1. RhPS (P2$_1$3): r2SCAN+rVV10 ρ 6.11 g/cm³, formation energy ΔE$_{cp}$ relative to the most competing phases 16 meV/atom, cohesive energy per atom 5.02 eV/atom [measured: RhPS (pyrite type): density 6.14 g/cm³ (298 K, X-ray density)]
2. Mn$_2$PCl (P$\bar{6}$m2): r2SCAN+rVV10 ρ 4.06 g/cm³, cohesive energy per atom 3.72 eV/atom
3. Cs2Os2O9 (P1), no spin: r2SCAN meta-GGA ρ 5.17 g/cm³, cohesive energy per atom 4.66 eV/atom
4. MnCuK$_2$Cl$_6$ (Cmc2$_1$): r2SCAN+U+rVV10 ρ 2.93 g/cm³, formation energy ΔE$_{cp}$ relative to the most competing phases 18 meV/atom, Fermi-level density of states 0.04 per eV per atom
5. 4Hb-tantalum(IV) selenide: GGA-PBE ρ 7.85 g/cm³, formation energy ΔE$_{cp}$ relative to the most competing phases 7 meV/atom, cohesive energy per atom 5.27 eV/atom, Fermi-level density of states 0.72 per eV per atom [measured: TaSe2 (α): density 8.6 g/cm³]
6. zinc carbodiimide (I$\bar{4}$2d): r2SCAN+rVV10 ρ 3.42 g/cm³, formation energy ΔE$_{cp}$ relative to the most competing phases -121 meV/atom, cohesive energy per atom 4.91 eV/atom
7. MnBe$_3$ZnS$_5$ (P3m1): r2SCAN+rVV10 ρ 3.09 g/cm³, formation energy ΔE$_{cp}$ relative to the most competing phases 61 meV/atom, cohesive energy per atom 4.31 eV/atom
8. CrMn$_2$O$_6$ (P2$_1$/c): r2SCAN+U ρ 5.10 g/cm³
9. FeNiKF$_6$ (R$\bar{3}$m): r2SCAN+U ρ 3.61 g/cm³
10. FeCoSb4 (C2/m): GGA-PBE ρ 8.13 g/cm³, formation energy ΔE$_{cp}$ relative to the most competing phases 35 meV/atom, cohesive energy per atom 3.54 eV/atom, Fermi-level density of states 0.615 per eV per atom
11. NdVO4 (I41/amd): r2SCAN meta-GGA ρ 4.94 g/cm³, formation energy ΔE$_{cp}$ relative to the most competing phases -252 meV/atom
12. AuFeF$_4$ (Pmna): r2SCAN+U ρ 5.91 g/cm³, formation energy ΔE$_{cp}$ relative to the most competing phases 97 meV/atom